Computed values

* Cmcm TaB(010) on R-3m B6As(10-11): r2SCAN+rVV10 with HSE06 band edges (remark: this method failed a lab check: a barrier's change between two metals on one substrate) electron barrier 1.41 eV, hole barrier 1.98 eV
* MoLa2N3 (space group Immm, orthorhombic): r²SCAN volume 15.8 Å³/atom
* Sr-gehlenite (Al2Sr2SiO7) (space group P-42_1m, tetragonal), (2 0 1)-oriented surface: r²SCAN surface energy 1.06 J/m2
* CaSe(100) [Fm-3m]/GaAs(100) [F-43m] heterojunction, coincidence cell 2: r2SCAN+rVV10 with HSE06 band edges valence offset (film less substrate) -1.18 eV, conduction offset (film less substrate) 0.360 eV
* C(0001) [P6_3/mmc] deposited on TlF3(010) [Pnma]: r2SCAN+rVV10 (remark: this method failed a lab check: work of separation) work of separation 0.432 J/m²
* Fm-3m PbF2(110) on Pn-3m Cu2O(110): r2SCAN+rVV10 shortest distance across 1.85 Å, interface dipole -0.332 eV
* Ni4Be2Zn (space group I4mm): r²SCAN shear modulus 98 GPa, Young's modulus 251 GPa
* Cr(110) on ThO2(110) (fluorite structure): r2SCAN+rVV10 with HSE06 band edges electron barrier 1.84 eV